{"compound": "ZrSi2", "space_group": "Cmcm", "system": "Zr substituting for Si and paired with an Si self-interstitial, energetically most favorable configuration among those sampled", "method": "r2SCAN + dilute-defect thermodynamics with r2SCAN vibrations", "remark": "not checked against measurements", "log10 c_eq (per lattice site) at 400 °C, stoichiometric composition": -43.0, "log10 c_eq (per lattice site) at 400 °C, Si-rich by 0.2 at.%": -48.7, "log10 c_eq (per lattice site) at 400 °C, Zr-rich by 0.2 at.%": -31.5}
{"compound": "β-phase ZrF4(-111)", "system": "reaction Zr(CH3)* + F* + Al(CH3)3(g) → Zr(CH3)2* + AlF(CH3)2(g) at a top Zr atom (originally bonded to 6 F), 1.80 nm² surface cell", "method": "ωB97M-V//r2SCAN+rVV10", "remark": "not checked against measurements", "energy change on ligand uptake [eV]": 0.82}
{"compound": "Nb", "space_group": "Im-3m", "system": "substitutional molybdenum", "method": "PBEsol + defect scattering theory", "dilute-limit defect resistivity per at.% [μΩ cm per at.%]": 0.434}
{"compound": "an isolated pair of neutral C and Si atoms", "system": "lowest electronic state found, the interaction energy over the bare nuclei's repulsion", "method": "scalar-relativistic r2SCAN", "remark": "not checked against measurements", "screening function φ(0.3 Å)": 0.228, "screening function φ(0.35 Å)": 0.185, "screening function φ(0.4 Å)": 0.150, "screening function φ(0.45 Å)": 0.122, "screening function φ(0.5 Å)": 0.100, "screening function φ(0.6 Å)": 0.0692}
{"compound": "phenol adsorbed on bare W(110)", "system": "coverage 0.88 per nm², intact", "method": "r2SCAN+rVV10", "remark": "this method missed its lab check", "E_slab+ads − E_slab − E_ads,free [eV]": -3.15}
{"compound": "free-standing 1H-WS2 monolayer with one top-face S monovacancy and a single Ar atom on the sheet", "method": "HSE06-D3(BJ) on r2SCAN+rVV10 geometries", "remark": "r2SCAN+rVV10 missed its lab check on the few such cases measured", "adsorption energy (in its physisorption well on the upper side, negative if bound) [eV]": -0.189}
{"compound": "Ca-Si co-doped wurtzite Al0.75Sc0.25N with 2.08% Ca and 2.08% Si on the cation sites", "system": "zero stress, one Al34Sc12SiCaN48 special quasirandom structure (SQS), single-domain", "method": "DFT-HSE06", "remark": "the same calculation in r2SCAN+rVV10 missed its lab check", "d33 [pm/V]": 14.0, "d31 [pm/V]": -5.3, "d15 [pm/V]": -2.9, "clamped-film piezoelectric coefficient d33,f along c [pm/V]": 8.65}
{"compound": "InGaZnO4 in the amorphous state", "system": "O atom (bonded to 2 In and 1 Ga; to 2 In and 2 Ga without the defect; 3.73 Å from the defect) at an O vacancy holding two H (charge +2; as one H on metal and a hydroxyl; the missing O was bonded to 2 In, 1 Ga and 1 Zn; nearest metals In at 2.0 Å, Zn at 2.1 Å, Ga at 2.3 Å, In at 2.8 Å and Zn at 3.2 Å)", "method": "HSE06 on r2SCAN geometries", "remark": "such values missed their lab check; a learned potential made the glass", "electric quadrupole coupling constant C_Q of the O-17 nucleus [MHz]": 3.21}
{"compound": "solid Zr(C5Me5)(CH6B)3 (CH6B has SMILES [BH3-]C)", "system": "P43 molecular crystal, primitive cell of 4 formula units", "method": "rev-vdW-DF2", "mass density [g cm⁻³]": 1.212, "lattice constant a [Å]": 7.806, "lattice constant c [Å]": 28.151}
{"compound": "In2O3 in the amorphous state", "system": "In atom (bonded to 6 O; 2.85 Å from the defect) at interstitial H (charge -1; as a hydroxyl; nearest metals In at 2.3 Å, In at 2.6 Å, In at 2.7 Å, In at 2.8 Å and In at 3.0 Å)", "method": "LAK on r2SCAN geometries", "remark": "such values missed their lab check, which had only other elements; a learned potential made the glass; it may ionize in a larger cell; metals trap two of the electrons, and in HSE06 such forms are almost never as stable as charge +1; includes a lasting rearrangement of the glass", "¹¹⁵In quadrupole coupling C_Q (eQV_zz/h) [MHz]": 320}
{"compound": "Si", "space_group": "Fd-3m", "system": "Al on Si's site at the intrinsic stacking fault on (111), charge -1, relative to its site in the bulk", "method": "r2SCAN (VASP)", "remark": "not checked against measurements", "segregation energy in a hexagonally stacked layer 0.4 Å from the fault centre [eV]": -0.053, "segregation energy in a hexagonally stacked layer 2.8 Å from the fault centre [eV]": -0.036, "site energy ΔE in a cubic (ABC) stacking environment, 3.6 Å from the central plane of the planar defect [eV]": -0.019, "site energy ΔE in a cubic (ABC) stacking environment, 5.9 Å from the central plane of the planar defect [eV]": -0.002, "site energy ΔE in a cubic (ABC) stacking environment, 9.8 Å from the central plane of the planar defect [eV]": -0.002}
{"compound": "the reaction Mo(CH2CHCH2)4(g) + 8 O3(g) → Mo(s) + 12 CO2(g) + 10 H2(g)", "method": "CCSD(T) with measured sublimation enthalpies", "reaction enthalpy at 298 K [eV]": -64.31}
{"compound": "gaseous GeH2(PMe3)", "system": "name: dihydrido(trimethylphosphine)germanium", "method": "r2SCAN-D4//ωB97X-D3(BJ)", "remark": "not checked against measurements; the ion is at best metastable", "vertical photodetachment energy of the anion (loosely associated fragments) [eV]": 1.52}
{"compound": "gas-phase reaction TaBr4 → TaBr3 + Br", "method": "PBE0-D3(BJ)", "length of the Ta-Br bond to the dissociating ligand before dissociation [Å]": 2.410, "Σ(Wiberg-Mayer bond orders) to the leaving ligand": 1.10, "relaxed force constant of the cleaved bond, before cleavage [N/m]": 237, "Bader charge of the leaving ligand in the reactant [e]": -0.50, "electronic dissociation energy with fragments kept at their geometries in the reactant [kJ/mol]": 423}
{"compound": "a-InGaZnO (In:Ga:Zn = 1:3:2)", "system": "metal with a share of the trapped electrons at an O vacancy (charge 0)", "method": "LAK ΔSCF on r2SCAN geometries", "remark": "not checked against measurements; a learned potential made the glass", "site-averaged Ga 2p CLS (23 Ga sites, site BE minus mean Ga BE in the defect-free film) [eV]": -0.37, "lowest shift in Ga 2p core-electron binding energy (ΔCEBE) among 23 gallium sites, measured from the gallium mean in the defect-free film [eV]": -0.82, "highest Ga 2p core-level shift among 23 Ga sites, relative to the mean Ga 2p binding energy of the defect-free film [eV]": 0.27, "1σ spread of the Ga 2p core-level binding-energy shift over 23 sites where that atom is Ga [eV]": 0.25, "site-averaged In 3d CLS (7 In sites, site BE minus mean In BE in the defect-free film) [eV]": -0.27, "lowest shift in In 3d core-electron binding energy (ΔCEBE) among 7 indium sites, measured from the indium mean in the defect-free film [eV]": -0.56}
{"compound": "W on Au(110) in pseudomorphic registry", "method": "DFT-PBEsol", "remark": "the same calculation in r2SCAN+rVV10 missed its lab check on wetting", "wetting energy per atom for monolayer 1 (relative to unstrained bulk metal, negative if wetting is favorable) [eV]": 2.75, "layer 2 addition energy per atom, relative to the equilibrium bulk metal [eV]": 0.03, "layer 3 addition energy per atom, relative to the equilibrium bulk metal [eV]": -0.03, "Δγ = (E_ML/sub − E_sub − N E_bulk)/A [J m⁻²]": 3.73, "average energy per atom to desorb the whole first monolayer as free atoms [eV]": 6.40, "energy per atom for the first ML to go subsurface, under the outermost substrate layer [eV]": -1.21}
{"compound": "the product complex of the gas-phase protolysis MoH2Cp2 + N2H4 → MoH2(NH2NH)Cp + CpH", "system": "singlet", "method": "PBE0-D3(BJ)//ωB97X-D3(BJ)", "remark": "not checked against measurements", "enthalpy relative to the separated reactants at 298 K [kJ/mol]": 92.1}
{"compound": "the gas-phase protolysis SiH3N(CH3)2 + N2H4 → SiH3NHNH2 + HN(CH3)2", "method": "ωB97X-D3(BJ)", "Si–N bond distance (reacting bond, first reactant) [Å]": 1.72, "Mayer's bond order for the reacting silicon-nitrogen bond in the first-listed reactant": 1.11, "Hirshfeld stockholder charge of the first reactant's silicon atom [e]": 0.34, "r(H-N) for the reacting bond of reactant 2 [Å]": 1.02, "Mayer bond order of the reacting H-N bond in the second reactant": 0.99}
{"compound": "Ta2N", "space_group": "P-3m1", "system": "random substitution of nitrogen by carbon, concentration 18% on the nitrogen sublattice, 6.1 per 100 sites overall", "method": "LDA on PBEsol geometries", "N(E_F) [states/(eV atom)]": 0.37}
{"compound": "SiH3(NEt2) adsorbed on bare Rh(111)", "system": "coverage 1.01 per nm², reacted: split into SiC4H10N (on Rh) and 3 × H (on Rh), 3 Si-H bonds opened", "method": "vdW-DF2", "min. d(Si–Rh), adsorbate Si to surface Rh [Å]": 2.32}
{"compound": "isolated neutral Ru–I diatomic system", "system": "state: lowest found, energy reference: free atoms", "method": "scalar-relativistic r2SCAN", "remark": "not checked against measurements", "interaction energy at a separation of 0.35 Å [eV]": 8839.2, "interaction energy at a separation of 0.4 Å [eV]": 6098.3, "interaction energy at a separation of 0.45 Å [eV]": 4405.5, "interaction energy at a separation of 0.5 Å [eV]": 3278.4, "interaction energy at a separation of 0.6 Å [eV]": 1872.7, "interaction energy at a separation of 0.7 Å [eV]": 1079.9}
{"compound": "noncentrosymmetric orthorhombic Pca2₁ polymorph of HfO2", "system": "biaxially strained (0%) (001) film, monodomain state, direction 1 the long axis and direction 3 the polar axis, with P measured from fluorite", "method": "DFT-r2SCAN", "remark": "not checked against measurements", "piezoelectric coefficient e33 [C/m²]": -1.28, "piezoelectric coefficient e31 [C/m²]": -1.81, "piezoelectric coefficient e32 [C/m²]": -1.45, "piezoelectric coefficient e15 [C/m²]": -0.29, "piezoelectric coefficient e24 [C/m²]": 0.63}
{"compound": "cubic AlSb", "system": "tin at the aluminum position", "method": "DFT-HSE06", "remark": "a lower state may be missing; a further charge may be stable; this method missed its lab check", "highest stable charge q [e]": 1, "minimum stable charge state [e]": -1}
{"compound": "amorphous In-Ga-Zn oxide (In:Ga:Zn = 2:1:1)", "system": "18 Zn atoms, defect-free, quenched sample 7", "method": "r2SCAN with semicore states", "remark": "such values missed their lab check; a learned potential made the glass", "avg. ⁶⁷Zn QCC magnitude (C_Q, all sites) [MHz]": 26.7, "magnitude of the ⁶⁷Zn quadrupole coupling constant C_Q averaged over the 14 atoms with 4 O nearest neighbors [MHz]": 24.7, "magnitude of the ⁶⁷Zn quadrupole coupling constant C_Q averaged over the 3 atoms with 5 O nearest neighbors [MHz]": 27.1}